DFT results

Na3Ba3PBi2 in P31m, neutral phosphorus self-interstitial, 27-atom cell | r2SCAN+D3(BJ) | total magnetic moment per cell: 0.976 μ_B | largest atomic spin magnetic moment: 0.168 μ_B
orthorhombic perovskite GaYO3, strontium-on-yttrium substitution, 1 in 8 | r2SCAN+rVV10 | total magnetic moment per cell: 1 μ_B | largest atomic spin magnetic moment: 0.179 μ_B
Bi4Ge3O12 in I-43d, Mg substituting for Ge, 1 in 6 | PBEsol | total magnetic moment per cell: 2 μ_B | largest atomic spin magnetic moment: 0.136 μ_B
ilmenite-type ZnGeO3 in R-3, Re substituting for Zn, 1 in 8 | PBEsol (remark: doubtful: the moment doesn't fit the electron count, so bands are partly filled on this k-mesh) | total magnetic moment per cell: 1.518 μ_B | largest atomic spin magnetic moment: 0.920 μ_B
disodium hexatitanate in P-1, tantalum-on-titanium substitution (site 2 of 3), 1 in 12 | PBEsol (remark: doubtful: it relaxed to a cell whose proportions differ from the given one's by over 8%) | total magnetic moment per cell: 1 μ_B | largest atomic spin magnetic moment: 0.122 μ_B
Cu2BeSiS4 in I-42m, lead-on-copper substitution, 1 in 10 | PBEsol (remark: doubtful) | total magnetic moment per cell: 0.141 μ_B | largest atomic spin magnetic moment: 0.010 μ_B
palmierite-type Ba3Nb2O8 in R-3m, Y substituting for Nb, 1 in 4 | r²SCAN | total magnetic moment per cell: 2 μ_B | largest atomic spin magnetic moment: 0.494 μ_B
AgYSSe in P2_1, arsenic-on-selenium substitution, 1 in 8 | HSE06 (remark: doubtful) | total magnetic moment per cell: 1 μ_B
CoCu2SiO5 in C2/m, indium-on-cobalt substitution, 1 in 4 | r²SCAN | total magnetic moment per cell: 16 μ_B | largest atomic spin magnetic moment: 2.652 μ_B
beta-Ga2O3 in C2/m, Ni substituting for Ga (6-fold site), 8.33% Ni | LDA | total magnetic moment per cell: 1 μ_B | largest atomic spin magnetic moment: 0.709 μ_B
rock-salt burnt lime, tellurium-on-calcium substitution, 1 in 16 | r²SCAN (remark: doubtful: the run may have ended in a false, metastable or unconverged electronic or spin state) | total magnetic moment per cell: 2 μ_B | largest atomic spin magnetic moment: 0.535 μ_B
Fe2PbP4O14 in P-1, sulfur-on-oxygen substitution (site 1 of 7), 1 in 28 | LDA (remark: not the ground state) | total magnetic moment per cell: 20 μ_B | largest atomic spin magnetic moment: 4.189 μ_B
ordered Mg0.4Zn0.6S0.8Se0.2 in Imm2, neutral vacancy on the zinc sublattice (site 1 of 3), 30-atom cell | PBEsol (remark: doubtful) | total magnetic moment per cell: 0.294 μ_B | largest atomic spin magnetic moment: 0.044 μ_B
monoclinic sodium hexafluoroscandate, selenium-on-fluorine substitution (site 1 of 3), 1 in 24 | PBEsol | total magnetic moment per cell: 1 μ_B | largest atomic spin magnetic moment: 0.605 μ_B
InSc3S6 in R3, arsenic-on-sulfur substitution (site 2 of 2), 1 in 24 | PBEsol | total magnetic moment per cell: 1 μ_B | largest atomic spin magnetic moment: 0.386 μ_B
perovskite potassium metatantalate, zirconium-on-tantalum substitution, 1 in 8 | PBEsol (remark: doubtful) | total magnetic moment per cell: 0.312 μ_B | largest atomic spin magnetic moment: 0.028 μ_B
Rb2GeClBr3 in Immm, neutral Cl vacancy, 35-atom cell | PBEsol (remark: doubtful) | total magnetic moment per cell: 0.333 μ_B | largest atomic spin magnetic moment: 0.025 μ_B
CsRbAg2HfSe4 in P2, neutral Hf-on-Ag antisite (site 2 of 2), 36-atom cell | TM | total magnetic moment per cell: 0.986 μ_B | largest atomic spin magnetic moment: 0.262 μ_B
zinc-blende magnesium selenide, molybdenum-on-magnesium substitution, 1 in 27 | AM05 | total magnetic moment per cell: 4.002 μ_B | largest atomic spin magnetic moment: 3.026 μ_B
tristrontium diarsenide in P-3m1, carbon-on-arsenic substitution, 1 in 12 | r²SCAN | total magnetic moment per cell: 1.001 μ_B | largest atomic spin magnetic moment: 0.369 μ_B
TiCu5 in F-43m, V substituting for Ti, 1 in 4 | PBEsol (remark: doubtful) | total magnetic moment per cell: 1.78 μ_B
cubic tin(IV) oxide in Pa-3, tungsten-on-tin substitution, 1 in 8 | r²SCAN (remark: doubtful: the moment doesn't fit the electron count, so bands are partly filled on this k-mesh) | total magnetic moment per cell: 1.531 μ_B | largest atomic spin magnetic moment: 1.162 μ_B
L12 Pd3V, cadmium-on-vanadium substitution, 1 in 8 | r2SCAN+D3(BJ)-ATM (remark: doubtful) | total magnetic moment per cell: 9.425 μ_B
ordered Mg0.625Zn0.375O in F222, neutral interstitial fluorine, 32-atom cell | LDA | total magnetic moment per cell: 1 μ_B | largest atomic spin magnetic moment: 0.703 μ_B